Simulation summary

Task: estimate the DFT (LDA) result for Re2Nb3TiB4 [Amm2, no. 38].
Answer: rigidity modulus 211 GPa and modulus of elasticity in tension 517 GPa

Q: What does DFT-r2SCAN give for PaNdO4 [Fd-3m, no. 227]?
A: The rigidity modulus is 87 GPa and the modulus of elasticity in tension is 229 GPa.

Task: estimate the r2SCAN+rVV10 result for CsSbTe2 [R3m, no. 160].
Answer: rigidity modulus 16 GPa and modulus of elasticity in tension 40 GPa

Task: estimate the r2SCAN+rVV10 result for Sc9K2CsTe12 [C2/m, no. 12].
Answer: rigidity modulus 25 GPa and modulus of elasticity in tension 63 GPa

Task: estimate the DFT-r2SCAN result for MnTaSb [F-43m, no. 216].
Answer: rigidity modulus 79 GPa and modulus of elasticity in tension 200 GPa

Task: estimate the DFT-r2SCAN result for Ti5N4 [P-1, no. 2].
Answer: rigidity modulus 151 GPa and modulus of elasticity in tension 373 GPa
In experiments on TiN0.8 (alloy, Fm-3m), the Young's modulus is 408 GPa (film, 298 K, approximate composition, 5 um magnetron-sputtered coating on steel, nanoindentation).

Q: What does r2SCAN+U give for Ta2Ti18O41 [C2, no. 5]?
A: The rigidity modulus is 59 GPa and the modulus of elasticity in tension is 162 GPa.

Q: What does DFT-r2SCAN give for CoMgS2 [I-42d, no. 122]?
A: The rigidity modulus is 25 GPa and the modulus of elasticity in tension is 67 GPa.

Task: estimate the r2SCAN+rVV10 result for K2NaAlAs2 [Ibam].
Answer: rigidity modulus 17 GPa and modulus of elasticity in tension 42 GPa

Task: estimate the r2SCAN+rVV10 result for BiLu2O2 [P-3m1, no. 164].
Answer: rigidity modulus 33 GPa and modulus of elasticity in tension 90 GPa

Q: What does DFT-r2SCAN give for Hf4C3O [Pm-3m]?
A: The rigidity modulus is 192 GPa and the modulus of elasticity in tension is 459 GPa.

Q: What does r2SCAN+rVV10 give for ZnCs2Te2 [P42/mcm, no. 132]?
A: The rigidity modulus is 6 GPa and the modulus of elasticity in tension is 17 GPa.

Task: estimate the DFT-r2SCAN result for BaCdO2 [Pnma].
Answer: rigidity modulus 40 GPa and modulus of elasticity in tension 105 GPa

Task: estimate the DFT-r2SCAN result for Al3Dy5O12 [Ia-3d, no. 230].
Answer: rigidity modulus 75 GPa and modulus of elasticity in tension 195 GPa

Q: What does DFT-r2SCAN give for CaSc2Pt3 [P4/mmm]?
A: The rigidity modulus is 40 GPa and the modulus of elasticity in tension is 108 GPa.

Q: What does DFT-r2SCAN give for Ca6Mg20In3 [R-3m]?
A: The rigidity modulus is 24 GPa and the modulus of elasticity in tension is 59 GPa.